{"compound": "SnS2(0001) [P-3m1] on a Cs2O(0001) [R-3m] substrate", "method": "r2SCAN+rVV10", "work of separation per unit area [J/m^2]": 0.520, "shortest nearest-neighbour distance across the interface [Å]": 3.39, "interface dipole barrier [eV]": 3.42}
{"compound": "SrHg(100) [Pm-3m] on a TiAlN2(001) [P4/mmm] [rock salt (100)] substrate", "method": "r2SCAN+rVV10", "work of separation per unit area [J/m^2]": 1.34, "shortest nearest-neighbour distance across the interface [Å]": 2.79, "contact potential [eV]": 2.24}
{"compound": "InGaAs2(100) [P-4m2] [zincblende (110)] on an AlGaAs2(100) [P-4m2] [zincblende (110)] substrate", "method": "r2SCAN+rVV10", "work of separation per unit area [J/m^2]": 1.77, "shortest nearest-neighbour distance across the interface [Å]": 2.43, "interface dipole barrier [eV]": 0.117}
{"compound": "CdTe(100) [F-43m] on a CaTe(100) [Fm-3m] substrate, coincidence cell 2", "method": "r2SCAN+rVV10", "work of separation per unit area [J/m^2]": 0.663, "shortest nearest-neighbour distance across the interface [Å]": 3.14, "interface dipole barrier [eV]": 0.794}
{"compound": "Pd3Sn(100) [Pm-3m] on a ZrS(001) [P4/nmm] substrate", "method": "r2SCAN+rVV10", "work of separation per unit area [J/m^2]": 1.99, "shortest nearest-neighbour distance across the interface [Å]": 2.34, "contact potential [eV]": 1.69}
{"compound": "VRh3(110) [Pm-3m] on an AgScO2(01-12) [R-3m] substrate", "method": "r2SCAN+rVV10", "remark": "this method failed a lab check: work of separation", "work of separation per unit area [J/m^2]": 2.10}
{"compound": "Au(111) [Fm-3m] on a Bi2Te2S(0001) [R-3m] substrate", "method": "r2SCAN+rVV10", "remark": "this method failed a lab check: work of separation", "work of separation per unit area [J/m^2]": 0.659}
{"compound": "PbSe(100) [Fm-3m] on a MgSiAs2(001) [I-42d] substrate, coincidence cell 2", "method": "r2SCAN+rVV10", "work of separation per unit area [J/m^2]": 0.436, "shortest nearest-neighbour distance across the interface [Å]": 2.59, "interface dipole barrier [eV]": -0.895}